DFT results

With DFT-r2SCAN, we obtain for gamma′-vanadium pentoxide a mean Bader basin volume V_Bader of V of 7.2 Å^3 and a mean Bader basin volume V_Bader of O of 16.4 Å^3.
Calculations on Ba2Sc2Sn2O (space group I4/mmm) with DFT-r2SCAN yield a cell volume per atom of 27.8 Å3/atom.
Calculations on BaEuAg2S2F2 (space group P4mm) with DFT-r2SCAN yield an Ag 4d partial density of states at the Fermi level per eV per Ag atom of 0.001, a Ba 5d partial density of states at the Fermi level per eV per Ba atom of 0.001, a Eu 5d partial density of states at the Fermi level per eV per Eu atom of 0.011, a Eu 4f partial density of states at the Fermi level per eV per Eu atom of 1.85, a S 3p partial density of states at the Fermi level per eV per S atom of 0.011 and a F 2p partial density of states at the Fermi level per eV per F atom of 0.004.
Calculations on YPt2GeSi (space group P4/nmm) with DFT-r2SCAN yield an interband contribution to ε_2 at 3 eV of 11 and an interband contribution to ε_2 at 5 eV of 8.1.
With DFT-r2SCAN, we obtain for Mo4Cr (space group I4/m) a minimum Mo–Mo interatomic distance of 2.67 Å and a closest Mo–Cr contact distance of 2.69 Å.
Calculations on MgRh14Cu (space group P4/mmm) with DFT-r2SCAN yield a μ_0M_s of 0.037 T and a spin polarization ratio at the Fermi level of -6 %.
Calculations on Sr2PtSi2 (space group C2/m) with DFT-r2SCAN yield a C44 of 23.1 GPa, a C55 of 33.2 GPa, a C66 of 24.2 GPa, a C15 of 1.6 GPa, a C25 of 8.1 GPa and a C35 of -3.9 GPa.
With DFT-r2SCAN, we obtain for Zr4FeAg (space group P4/mcc) an E_f of -0.01 eV/atom.
Calculations on NbAl10 (space group Fd-3m) with DFT-r2SCAN yield a CIELAB lightness L* of 84, a colour parameter a* of 0.00, a CIELAB b* (+ yellow, − blue) of 0.00 and a C* value in CIELAB color space of 1.
With DFT-r2SCAN, we obtain for TiPt12Ga3 (space group P4/mmm) a titanium 3d occupation number per atom of 2.8, an occupied Ti 3d band center relative to the Fermi level of -3.13 eV, a platinum 5d occupation number per atom of 8.9, an occupied Pt 5d band center relative to the Fermi level of -3.58 eV, a gallium 4s occupation number per atom of 1.3 and an occupied Ga 4s band center relative to the Fermi level of -6.85 eV.
With DFT-r2SCAN, we obtain for BaPd2Au3 (space group P6/mmm) a mean Bader charge on barium atoms of 1.36 e, a mean Bader charge on palladium atoms of -0.19 e and a mean Bader charge on gold atoms of -0.33 e.
Calculations on CeIClF (space group R3m) with r2SCAN+rVV10 yield an E_above_hull of 3 meV per atom, an atomization energy per atom of 4.95 eV/atom, a D_calc of 4.96 g/cm3 and a formation energy with SOC of -2.946 eV/atom.
Calculations on Ca2Pd6P (space group R-3m) with DFT-r2SCAN yield a mean Bader charge on calcium atoms of 1.40 e, a mean Bader charge on palladium atoms of -0.46 e and a mean Bader charge on phosphorus atoms of -0.02 e.
With r2SCAN+U, we obtain for CaLaMnMoO6 (space group Pc) a bulk modulus of 147 GPa.
With DFT-r2SCAN, we obtain for YbPd3 (space group Pm-3m) a CIELAB lightness L* of 70, a colour parameter a* of -1, a CIELAB b* (+ yellow, − blue) of -10 and a C* value in CIELAB color space of 10.
With DFT-r2SCAN, we obtain for ScMnPt2 (space group I4/mmm) a reflectance dip wavelength of 450 nm and a reflectivity at the dip of 41 %.